Simulation summary

MnP-type palladium monogermanide [No. 62], (0 1 1) face by r2SCAN meta-GGA => molecular H<sub>2</sub>S adsorption energy (DFT, r2SCAN) -0.28 eV